DFT results

PdPt$_4$Zr [Cmcm] by DFT-PBEsol -> B$_0$ 245 GPa
ordered Mg$_2$Si$_{0.75}$Ge$_{0.25}$ [Pm$\bar{3}$m] by DFT-r2SCAN -> B$_0$ 59 GPa
AlInSe$_3$ [R3m] by r2SCAN+D3(BJ) -> B$_0$ 37 GPa
Au$_4$CdMg$_3$Ba$_3$ [Cm] by SevenNet-0 (machine-learned potential) -> B$_0$ 36 GPa